With r2SCAN+rVV10, we obtain for Y2TlC [P63/mmc] a spectral bandwidth of optical hyperbolicity of 0.30 eV, a CIELAB chroma C*_ab of 9, a CIELAB lightness of 73, a red–green coordinate a* of 1, a b* of 9 and a lowest principal plasma energy of 0.76 eV.